Simulation summary

[DFT (r2SCAN)] HgZn3Se2Te2 (R3m), +1% uniaxial strain along [1-100] (remark: without LO-TO splitting): highest optical phonon frequency at Γ = 220 cm^-1
[MACE-MPA-0 (machine-learned potential)] Mo3Ir (Pm-3n), under 2.5 GPa pressure (remark: without LO-TO splitting): highest optical phonon frequency at Γ = 171 cm^-1
[DFT (r2SCAN)] CsIO3 (Pmn21) (remark: without LO-TO splitting): highest optical phonon frequency at Γ = 797 cm^-1
[DFT-PBEsol] Ag3Sc2Au2Zn (P-4m2) (remark: without LO-TO splitting): highest optical phonon frequency at Γ = 217 cm^-1
[DFT (r2SCAN)] Ru2Rh4In5Ga (I4mm), ε_[110] = +2%, uniaxial (remark: without LO-TO splitting): highest optical phonon frequency at Γ = 231 cm^-1
[MACE-MPA-0 (machine-learned potential)] LuIn2AuO6 (P-1) (remark: without LO-TO splitting): highest optical phonon frequency at Γ = 601 cm^-1
[DFT-PBEsol] AuAsTe4 (C2/m), +1.5% uniaxial strain along [100] (remark: without LO-TO splitting): highest optical phonon frequency at Γ = 156 cm^-1
[SevenNet-l3i5 (machine-learned potential)] Li2BaTiO4 (I-42m) (remark: without LO-TO splitting): highest optical phonon frequency at Γ = 704 cm^-1
[DFT-PBEsol] Mn2AlB2 MAB phase (Cmmm), +2% uniaxial strain along [100] (remark: without LO-TO splitting): highest optical phonon frequency at Γ = 897 cm^-1
[rVV10] SnIn2S2Te2 (R3m) (remark: without LO-TO splitting): highest optical phonon frequency at Γ = 195 cm^-1
[PET-MAD-S 1.6 (machine-learned potential)] Mg2Zn3STe4 (R3m) (remark: without LO-TO splitting): highest optical phonon frequency at Γ = 316 cm^-1
[PBEsol+D3(BJ)] Cs2AlBr5 (P4/mmm) (remark: without LO-TO splitting): highest optical phonon frequency at Γ = 317 cm^-1
[DFT-PBEsol] AgZn5 (P-62m) (remark: without LO-TO splitting): highest optical phonon frequency at Γ = 214 cm^-1
[DFT (r2SCAN)] NiPdZn2As2 (P-4m2), ε_[100] = -1.5%, uniaxial (remark: without LO-TO splitting): highest optical phonon frequency at Γ = 235 cm^-1
[DFT-PBEsol] In2GaAl3As6 (P3m1) (remark: without LO-TO splitting): highest optical phonon frequency at Γ = 367 cm^-1
[DFT (LDA)] In3Al2P2Sb3 (R3m) (remark: without LO-TO splitting): highest optical phonon frequency at Γ = 423 cm^-1